Calculated properties

r²SCAN predicts that ZrTiB2 (zirconium titanium boride) (No. 38) has a ΔHf of -0.77 eV atom⁻¹.
r²SCAN gives Zn3Se2S (Cc) a ΔHf of -0.89 eV atom⁻¹.
HSE06 predicts that CaBi6O4(PO4)4 (No. 2) has a ΔHf of -1.97 eV atom⁻¹.
r²SCAN gives DyNiSn4 (Cmmm) a ΔHf of -0.35 eV atom⁻¹.
r²SCAN+rVV10 predicts that the Er-Co-Ga compound ErCoGa (No. 62) has a ΔHf of -0.50 eV atom⁻¹.
r²SCAN+rVV10 predicts that CdIn2Ga2P4Se (No. 160) has a ΔHf of -0.44 eV atom⁻¹.
r²SCAN gives AuInTe2 (I-42m) a ΔHf of -0.33 eV atom⁻¹.
r²SCAN predicts that Ca2GaPbN (calcium gallium lead nitride) (No. 11) has a ΔHf of -0.76 eV atom⁻¹.
HSEsol gives Hg4TeSeS2 (No. 121) a ΔHf of -0.26 eV atom⁻¹.
r²SCAN predicts that LiTi3O6 (lithium titanium oxide) (No. 8) has a ΔHf of -3.16 eV atom⁻¹.
r²SCAN predicts that the Nb-Ru-Be compound NbRu2Be (No. 225) has a ΔHf of -0.34 eV atom⁻¹.
r²SCAN predicts that Zn5TeSe4 (R3m) has a ΔHf of -0.78 eV atom⁻¹.
r²SCAN predicts that CaPdCu (Imma) has a ΔHf of -0.49 eV atom⁻¹.
r²SCAN predicts that Zr30PO12N30 (No. 1) (no spin) has a ΔHf of -2.18 eV atom⁻¹.
r²SCAN predicts that CaLaSn2 (Amm2) has a ΔHf of -0.82 eV atom⁻¹.
r²SCAN+rVV10 gives the Er-Pd-In compound ErPdIn (No. 189) a ΔHf of -0.92 eV atom⁻¹.